Computed values

* YAlN$_{2}$ in P4/mmm: LDA (remark: doubtful: it includes the strain energy of another functional's geometry) ΔE$_{mix}$ vs. Fm$\bar{3}$m YN and Fm$\bar{3}$m AlN 492.4 meV/atom
* Li$_{2}$Cd$_{2}$Ti in P4/m: SevenNet-0 (machine-learned potential) elastic modulus C$_{44}$ 23.60 GPa, maximum zone-centre vibrational frequency of the computational cell 352.6 cm^-1, VRH Poisson's ratio 0.338, polycrystalline P-wave velocity 3.182 km/s, polycrystalline shear wave velocity 1.573 km/s, elastic Debye temperature θ$_{D}$ 201.0 K
* rutile-type MoO$_{2}$(110), 10.4 Å thick: PET-MAD-S 1.6 (machine-learned potential) surface energy per unit area 1.58 J m-2
* ThSi2-type YSi2 in I41/amd, Ca substituting for Y, 1 in 10: HSE06 N(E) within ~0.4 eV of E$_{F}$ 0.352 states/eV per atom
* Zr$_{4}$P$_{3}$S in R$\bar{3}$m, Nb on the Zr site (NbZr) (next to 6 P), site fraction 1/16: r2SCAN+SOC (remark: doubtful: the cells may differ in a second way, such as a distortion that only some of them made, so their differences needn't come from the stated change) N(E) within ~0.4 eV of E$_{F}$ 0.414 states/eV per atom
* RuCuAl$_{4}$(101) in P4/nbm, 11.7 Å thick: PBEsol work function 4.69 eV
* CaRu$_{6}$P$_{4}$ in P$\bar{6}$m2, neutral N interstitial defect (N$_{i}$), relative to the pure elements, supercell of 33 atoms: LAK (remark: doubtful: it includes the strain energy of another functional's geometry) formation energy 1.92 eV
* Ta$_{2}$NbV$_{2}$N$_{5}$ in P3m1, Mo on the vanadium site (Mo$_{V}$) (site 1 of 2), site fraction 1/8: HSE06 N(E) within ~0.4 eV of E$_{F}$ 0.077 states/eV per atom
* SrRuGe$_{3}$(11$\bar{2}$0) in P6$_{3}$/mmc, 12.3 Å thick: PBEsol surface energy per unit area 1.19 J m-2
* In$_{4}$GaAs$_{5}$ in R3m: HSE06 theoretical direct band gap 0.335 eV; vs measured: Ga0.2In0.8As (alloy, F-43m): band gap = 0.51 eV (film, 300 K, direct; epitaxial single crystal on (100) GaAs, n = 1e17-1e18 cm-3, electroreflectance)
* Ru$_{6}$RhAl$_{7}$ in P4/mmm, Mn on the Ru site (MnRu) (site 3 of 3), 8.33% Mn doping: optB88-vdW N(E) within ~0.4 eV of E$_{F}$ 0.658 states/eV per atom, spin polarization around the Fermi energy -10.26 %, total magnetization of the cell 2.945 Bohr magnetons, maximum local spin moment 2.609 Bohr magnetons
* SrPtIn(001) in P2$_{1}$3, 7.0 Å thick: PBEsol work function 3.82 eV